Formula  Case  Theory  Principal ¹⁴N hyperfine value (smallest in size) [MHz]  Principal ¹⁴N hyperfine value (middle in size) [MHz]  Principal ¹⁴N hyperfine value (largest in size) [MHz]  Core-polarization part of the isotropic ¹⁴N hyperfine coupling [MHz]
wurtzite aluminium nitride  defect pair of an aluminum vacancy and sulfur at the nitrogen position (VAl–SN), charge -1, spin 1/2, about C1 symmetry, nucleus: N with 4 Al at 1.88 to 1.90 Å, 2.89 Å from the atom with the most spin, the lower in isotropic coupling's size of 2 such  HSE06  1.86  1.87  7.37  -1.64
hexagonal gallium mononitride  defect pair of zinc at the gallium position and iron at the gallium position (ZnGa–FeGa), charge -1, spin 5/2, about Cs symmetry, nucleus: N with 2 Ga at 1.91 Å, 1 Fe at 1.92 Å and 1 Zn at 2.03 Å, 1.92 Å from the atom with the most spin  HSE06  4.06  4.83  7.12  -1.95